Computed values

When the decomposition of MoF6* to MoF5* + F* over silicon-terminated Mo3Si(110) with preadsorbed iodine (5.2 atoms/nm²) (1.35 nm² of surface per periodic cell) is calculated with rev-vdW-DF2, the d(Mo–F) at the transition state for the bond being cleaved is 3.33 Å, the transition-state imaginary-mode wavenumber with immobile slab atoms, sign dropped is 26 cm^-1, the net QTAIM charge on the adsorbate in the transition state is -1.38 e and the ZPE correction to the forward barrier is 0.00 eV.

We ran rev-vdW-DF2 on MoO2F2* + Si* → MoO2F* + SiF* on Mo(110) predosed to 10.7 Si per nm² (1.12 nm² of surface per periodic cell) (remark: the surface itself rearranges) and found that its d(Mo–F) at the transition state for the bond being cleaved is 2.01 Å, its F–Si distance in the transition state, forming bond is 2.30 Å, its transition-state imaginary-mode wavenumber with immobile slab atoms, sign dropped is 114 cm^-1, its net QTAIM charge on the adsorbate in the transition state is -1.86 e and its ZPE correction to the forward barrier is -0.01 eV.